DFT results

Crystal; Symmetry; Theory; Formation energy from the elements [eV per atom]
ZrNiIn; Pmma; r²SCAN; -0.50
C17H17BrN2; P-1, no. 2; r2SCAN+rVV10; -0.01
intermetallic ScHfFeRu; P4mm, no. 99; r²SCAN; -0.37
yttrium nickel gallium germanide Y2NiGaGe5; Amm2, no. 38; r²SCAN; -0.55
C15H18N2O3; P-1, no. 2; r2SCAN+rVV10; -0.15
intermetallic Cs4MgCdPb2; C2/m, no. 12; r²SCAN; -0.27
HfZrTiNi3PdAs4; Pm; r²SCAN; -0.80
tantalum selenide Ta7Se12; C2/m, no. 12; r2SCAN+rVV10; -0.92